Computed values

Within the Bethe-Salpeter equation (on r2SCAN's bands, from G0W0's gap), ice XIc (H2O) (gap: G0W0) is found to have a computed excitation energy of the lowest bright exciton (using the G0W0 quasiparticle gap) of 8.18 eV.